First-principles data

TiRh2Al5 intermetallic in Cm, #8, +1.6% [001] uniaxial strain
functional: r2SCAN+D3(BJ)
density of states N(E) averaged over approximately E_F ± 0.2 eV: 0.482 states/eV per atom
strain energy: 2.007 meV/atom
uniaxial stress σ (positive in tension): 2.697 GPa

Pb4SiGe3 in Pmm2, #25
functional: SevenNet-l3i5 (machine-learned potential)
remark: doubtful: it relaxed to a cell whose proportions differ from the given one's by over 8%; without LO-TO splitting
ω_max(Γ): 357 cm-1

Pb6S2SeTe3 in C2/m, #12, under biaxial strain of +1.5% in the (001) plane
functional: GGA-PBEsol
E_onset (α = 10 μm⁻¹): 1.239 eV
reflectance at 589 nm: 66.87 %
optical extinction coefficient at a wavelength of 589 nm: 4.824
RI at 193 nm: 1.251
optical extinction coefficient at a wavelength of 193 nm: 1.585

Ag2SiO3 in P212121, #19
functional: B3LYP
calculated smallest valence-to-conduction band gap at the same k-point: 2.431 eV

IrIn2BiO8 in Cmmm, -1.6% biaxial strain in the (001) plane
functional: BEEF-vdW
density of states N(E) averaged over approximately E_F ± 0.4 eV: 0.204 states/eV per atom
spin polarisation near the Fermi level: 21.98 %
largest local magnetic moment (spin contribution): 1.000 μB

ScNiGa in P-62m, +1.5% uniaxial strain along [1-100]
functional: GGA-PBEsol
uniaxial stress σ (positive in tension): 1.679 GPa

Sn6NO in R-3, #148, at the lattice parameters of V6NO
functional: r²SCAN
bulk modulus K: 759 GPa

UNi2In intermetallic in Fm-3m, #225, under biaxial strain of +3.6% in the (001) plane
functional: r2SCAN+rVV10
cell volume per atom: 17 A^3/atom

SrLa2Pd9 intermetallic in R-3m, #166, P = 8 GPa
functional: BEEF-vdW
density of states N(E) averaged over approximately E_F ± 0.4 eV: 0.515 states/eV per atom

P2Br3I3 in P-6, at 3 GPa
functional: r2SCAN+D3(BJ)
cell volume per atom: 29 A^3/atom

Hg2Cd6S7Se in P3m1, #156, under biaxial strain of +2% in the (11-20) plane
functional: GGA-PBEsol
strain energy: 4.976 meV/atom
average in-plane stress (tensile positive): 1.607 GPa

titanium selenide (Ti2Se3) in R-3m, #166, -1% [11-20] uniaxial strain
functional: r2SCAN+rVV10
density of states N(E) averaged over approximately E_F ± 0.2 eV: 0.857 states/eV per atom
strain energy: 0.827 meV/atom
uniaxial stress σ (positive in tension): -1.049 GPa